Calculated properties

With DFT-PBEsol, we obtain for Ni$_3$SnS$_4$ (P$\bar{4}$3m, cubic) a density of 5.360 g/cm³, a mean distance to the nearest neighbour of 2.340 Å, a lattice constant a of 5.079 Å and a mean distance from the Sn site to its 4 nearest neighbours of 2.499 Å.
Calculations on CdAlZn$_6$Ca$_8$ (Cmmm, orthorhombic) with DFT (r2SCAN) yield a density of states within about 0.4 eV of the Fermi level of 0.610 states/eV per atom.
With TPSS, we obtain for Ga4CO4 (Cmc21) (on the lattice of Al4CO4) an electron effective mass of 0.30 m_e.
Calculations on a sheet of WMo2ReS8 (-1% uniaxial strain along a shortest lattice vector) with PET-MAD-S 1.6 (machine-learned potential) yield an energy relative to the unstrained cell of 0.990 meV/atom and a uniaxial stress, positive in tension of -1.121 N/m.
Calculations on Cd$_3$BeS$_2$Se$_2$ (R3m, rhombohedral) (cell parameters taken from BeZn$_3$S$_2$Se$_2$) with HLE16 yield an electron effective mass of 0.26 m_e.
Calculations on Pd$_3$Y$_2$Mg (P4/mmm, tetragonal) with PET-OMat-S (machine-learned potential) yield a shear modulus (Hill average) of 31.81 GPa, a Young's modulus (Hill average) of 84.98 GPa, an elastic constant C11 of 120.4 GPa, an elastic constant C12 of 69.16 GPa, an elastic constant C13 of 66.75 GPa and an elastic constant C33 of 130.6 GPa.
With DFT (r2SCAN), we obtain for SnCuMn$_2$S$_4$ (I$\bar{4}$2m, tetragonal) a calculated band gap of 0.00 eV.
With MS2, we obtain for Al2BP2As (I-4m2) (remark: doubtful: it includes the strain energy of another functional's geometry) a formation energy of -0.35 eV/atom.